Computed values

- Ta3Au2 (I4/mmm), neutral Ta vacancy (next to 2 Au and 12 Ta), 25-atom cell, Ta-rich: HSE06 (remark: doubtful: it includes the strain energy of another functional's geometry) E_f 3.46 eV